Simulation summary

* Tl₂Ba in P6₃/mmc, #194, spin polarization neglected: r²SCAN energy of formation -0.5 eV per atom
* 4H-zinc sulphide: r2SCANh energy of formation -1.0 eV per atom [expt.: ZnS (zincblende, F-43m): formation enthalpy -206 kJ/mol (298.15 K)]
* SnCdSbP in I2₁2₁2₁, #24: r²SCAN energy of formation -0.1 eV per atom
* Sn₃Hf₅ in P6₃/mcm, #193: r²SCAN energy of formation -0.4 eV per atom